Computed values

PET-OMat-S (machine-learned potential) predicts that rhombohedral Al4C3 (R-3m) (-1.5% uniaxial strain along [1-100], other dimensions held) has an E_strained − E_unstrained of 2.663 meV atom⁻¹ and a uniaxial stress (+ tensile, − compressive) of -4.940 GPa.

LDA gives monoclinic ordered Cd0.25Hg0.75O (#6) (+1% biaxial strain in the (010) plane) an E_strained − E_unstrained of 1.335 meV atom⁻¹ and an average in-plane stress (tensile positive) of 1.393 GPa.

PBEsol predicts that BaCaMgTe3 (Cmcm) (+3% biaxial strain in the (100) plane, other dimensions held) has an E_strained − E_unstrained of 9.616 meV atom⁻¹ and an average in-plane stress (tensile positive) of 1.415 GPa.

PET-OMAD-S (machine-learned potential) predicts that TiTa4 (R-3m) (-3.6% biaxial strain in the (0001) plane) has an E_strained − E_unstrained of 23.42 meV atom⁻¹ and an average in-plane stress (tensile positive) of -6.540 GPa.

r²SCAN gives rhombohedral Ba4N2HI (#166) (+0.75% uniaxial strain along [0001]) an E_strained − E_unstrained of 0.251 meV atom⁻¹ and a uniaxial stress (+ tensile, − compressive) of 0.385 GPa.

BLYP predicts that tetragonal Sr2Ca2SbBiO (#107) (-2% uniaxial strain along [001]) has an E_strained − E_unstrained of 2.355 meV atom⁻¹ and a uniaxial stress (+ tensile, − compressive) of -1.264 GPa.

SevenNet-l3i5 (machine-learned potential) predicts that cubic Rh4Sn3Pb5 (#215) (-1.2% uniaxial strain along [110]) has an E_strained − E_unstrained of 0.383 meV atom⁻¹ and a uniaxial stress (+ tensile, − compressive) of -0.430 GPa.

r2SCAN+D3(BJ) gives monoclinic ordered AuGaTe1.5Se0.5 (#5) (-2.4% biaxial strain in the (001) plane) an E_strained − E_unstrained of 7.721 meV atom⁻¹ and an average in-plane stress (tensile positive) of -1.858 GPa.

PET-MAD-S 1.6 (machine-learned potential) gives tetragonal ordered MgS0.5Se0.5 (#115) (+1.5% biaxial strain in the (100) plane, other dimensions held) an E_strained − E_unstrained of 4.034 meV atom⁻¹ and an average in-plane stress (tensile positive) of 1.716 GPa.

PBEsol gives beta-Al2TiO5 (+0.75% biaxial strain in the (100) plane) an E_strained − E_unstrained of 0.976 meV atom⁻¹ and an average in-plane stress (tensile positive) of 2.027 GPa.

SevenNet-l3i5 (machine-learned potential) gives rhombohedral ordered Mg0.25Cd0.25Zn0.5S (#160) (-3.6% uniaxial strain along [11-20]) an E_strained − E_unstrained of 5.736 meV atom⁻¹ and a uniaxial stress (+ tensile, − compressive) of -2.299 GPa.

r²SCAN predicts that monoclinic Pb2Ti3O8 (#12) (+0.5% biaxial strain in the (010) plane) has an E_strained − E_unstrained of 0.290 meV atom⁻¹ and an average in-plane stress (tensile positive) of 0.701 GPa.

rVV10 predicts that Sn2ZrF8 (C2/m) (+1.2% biaxial strain in the (001) plane) has an E_strained − E_unstrained of 0.966 meV atom⁻¹ and an average in-plane stress (tensile positive) of 0.769 GPa.

r²SCAN gives MgPb2SnS4 (P2/m) (+2.4% uniaxial strain along [100], other dimensions held) an E_strained − E_unstrained of 3.837 meV atom⁻¹ and a uniaxial stress (+ tensile, − compressive) of 2.159 GPa.

r²SCAN gives tetragonal Ba3In2O6 (#139) (-2% biaxial strain in the (110) plane) an E_strained − E_unstrained of 9.051 meV atom⁻¹ and an average in-plane stress (tensile positive) of -4.293 GPa.

SevenNet-l3i5 (machine-learned potential) gives ilmenite-type NaMnCl3 (+1.5% biaxial strain in the (11-20) plane) an E_strained − E_unstrained of 1.408 meV atom⁻¹ and an average in-plane stress (tensile positive) of 0.615 GPa.